Simulation summary

diffusion of N along the fcc Rh Σ5 (210)[001] symmetric tilt GB was studied in DFT-r2SCAN (remark: this method missed its lab check), where its nitrogen interstitial migration energy in the [001] direction equals 0.68 eV and its nitrogen interstitial migration energy in the [12̄0] direction equals 0.91 eV.